Simulation summary

[PBEsol] monoclinic AuGaSeTe [Cc, #9]: mean distance from the Au site to its 4 nearest neighbours = 2.640 Å
[LDA] monoclinic Au2In2SSe3 [C2, #5]: mean distance from the Au site to its 4 nearest neighbours = 2.650 Å